First-principles data

Ti2BC (Cmcm, #63) was studied in r2SCAN, where its Fermi-level density of states equals 0.36 per eV per atom.
the Mg-Ni-Pt compound Mg3NiPt12 (P4/mmm, #123) was studied in r2SCAN, where its total DOS at the Fermi energy calculated with SOC equals 0.94 per eV per atom and its binding energy per atom relative to free atoms (SOC included) equals 4.93 eV/atom.
Within r2SCAN, strontium rhodium arsenide (Sr3Rh4As4) (I-43m, #217) is found to have a mean net atomic charge of Sr from Bader analysis of 1.38 e, a mean net atomic charge of Rh from Bader analysis of -0.49 e and a mean net atomic charge of As from Bader analysis of -0.54 e.
the Sc-Ag-In compound ScAg4In (F-43m, #216) was studied in r2SCAN, where its In 5p PDOS per atom integrated over occupied states equals 2.9 and its centre of gravity of the occupied In 5p states with respect to the Fermi energy equals -2.42 eV.
the Sr-La-Pd-Sn compound SrLaPd4Sn2 (P-6m2, #187) was studied in r2SCAN, where its La 5d PDOS per atom integrated over occupied states equals 1.9, its centre of gravity of the occupied La 5d states with respect to the Fermi energy equals -2.61 eV, its La 4f PDOS per atom integrated over occupied states equals 0.2, its centre of gravity of the occupied La 4f states with respect to the Fermi energy equals -2.17 eV, its Pd 4d PDOS per atom integrated over occupied states equals 9.4 and its centre of gravity of the occupied Pd 4d states with respect to the Fermi energy equals -3.12 eV.
Ti2Nb2Ir (I4/mmm) was studied in r2SCAN, where its elastic tensor component C11 equals 250 GPa, its elastic tensor component C12 equals 164 GPa, its elastic tensor component C13 equals 135 GPa, its elastic tensor component C33 equals 270 GPa, its elastic tensor component C44 equals 71.3 GPa and its elastic tensor component C66 equals 63.7 GPa.
the Zr-Nb-Co compound Zr2NbCo2 (Immm, #71) was studied in r2SCAN, where its incompressibility equals 160 GPa.
Within r2SCAN, yttrium copper aluminum germanide (YCu2AlGe) (I4mm, #107) is found to have an Y 4d PDOS per atom integrated over occupied states of 2.2, a centre of gravity of the occupied Y 4d states with respect to the Fermi energy of -2.35 eV, a Cu 3d PDOS per atom integrated over occupied states of 9.7, a centre of gravity of the occupied Cu 3d states with respect to the Fermi energy of -3.49 eV, an Al 3p PDOS per atom integrated over occupied states of 2.5 and a centre of gravity of the occupied Al 3p states with respect to the Fermi energy of -2.96 eV.
strontium yttrium manganese selenide (SrYMnSe4) (P21/m, #11) was studied in r2SCAN+rVV10, where its minimum Mn–Se interatomic distance equals 2.41 Å, its minimum Y–Se interatomic distance equals 2.90 Å and its minimum Sr–Se interatomic distance equals 3.04 Å.
Within r2SCAN+U, iron tin fluoride (FeSnF4) (P21/c, #14) is found to have an absolute value of the spin moment μS at the Fe site (SOC included) of 3.43 μ_B.
CaAtBr (C2/m, #12) was studied in r2SCAN+rVV10, where its energy above the ground-state hull equals 7 meV atom⁻¹, its density equals 4.81 g/cm3 and its E_form (SOC) equals -1.855 eV/atom.
Within r2SCAN, the Sc-Nb-Co compound Sc4NbCo5 (P4/mmm, #123) is found to have an incompressibility of 114 GPa.
the Hf-Zr-Rh compound HfZrRh2 (Cmcm, #63) was studied in r2SCAN, where its lightness (L*) equals 75, its a* coordinate in CIELAB color space equals 0.00, its b* value equals 7 and its chroma C* equals 7.
Zr2Mn5AlB2 (P4/mbm) was studied in r2SCAN, where its modulus of the aluminum nuclear quadrupole coupling e²Qq/h equals 2.49 MHz, its highest NQR transition frequency for Al equals 0.747 MHz, its Vzz(B) equals -0.41 ×10²¹ V/m², its electric field gradient asymmetry η at the boron nucleus equals 0.05, its modulus of the boron nuclear quadrupole coupling e²Qq/h equals 0.402 MHz and its highest NQR transition frequency for B equals 0.201 MHz.
Sc7Ge2Te2 (Imm2, #44) was studied in r2SCAN, where its log-log slope of magnetic moment versus volume equals 1.42 and its incompressibility K equals 76.9 GPa.
Mg2GeTe4 (Pnma, #62) was studied in r2SCAN+rVV10 shifted to the HSE06 gap, where its refractive index extrapolated to infinite wavelength equals 2.89, its clamped-ion dielectric permittivity ε(∞) equals 8.38, its refractive index at 589 nm equals 3.44, its birefringence Δn at long wavelengths equals 0.233, its birefringence at 589 nm equals 0.619 and its absorption threshold for vertical transitions at α = 1 μm⁻¹ equals 1.73 eV.
Within r2SCAN, the Fe-Rh-Pt compound FeRh2Pt (I-4m2, #119) is found to have a minimum Fe–Pt interatomic distance of 2.70 Å, a minimum Fe–Rh interatomic distance of 2.70 Å and a Rh–Rh nearest-neighbor distance of 2.70 Å.
Zr2FeP (P21/m) was studied in r2SCAN, where its (ρλ)_max (worst transport axis) equals 48.7 ×10⁻¹⁶ Ω m².
Within HSE06, nickel gallium arsenide (Ni6GaAs) (P4/mmm, #123) is found to have a maximum absolute local magnetic moment on Ni (atomic-sphere integration) of 0.77 μ_B.
Within r2SCAN, SrLaPd2 (P21/m) is found to have a reflectance dip wavelength of 470 nm and a reflectance at the local minimum of the reflection spectrum of 41 %.
Within r2SCAN, the Ba-Mg-Pt compound BaMg2Pt2 (I4/mmm, #139) is found to have a plasma frequency of 4.38 eV, a root mean square (RMS) electron velocity on the Fermi surface of 6.99 ×10⁵ m/s, a bulk resistivity × electron mean free path of 18.9 ×10⁻¹⁶ Ω m², a smallest intraband plasma frequency of 3.77 eV, a largest principal plasma frequency of 5.40 eV and a resistivity scaling figure of merit ρλ for the best axis of 13.2 ×10⁻¹⁶ Ω m².
Fe11Si5 (Pm-3m) was studied in r2SCAN, where its Fermi-level density of states equals 0.53 per eV per atom.
Within r2SCAN, yttrium cobalt indium germanide (Y3CoIn3Ge2) (P-62m, #189) is found to have a volume of 21.5 Å³/atom.
TaP2NCl12 (C2/c, #15) was studied in r2SCAN+rVV10, where its Cl 3p PDOS per atom integrated over occupied states equals 5.2 and its centroid of the occupied Cl 3p PDOS (E_VBM = 0) equals -2.14 eV.